Computed values

formula; symmetry; system; functional; remark; formation enthalpy [eV]
CsRb2Ag3As2; R-3m; neutral rubidium monovacancy, 32-atom cell, from the pure elements; LDA; doubtful: it includes the strain energy of another functional's geometry; 2.16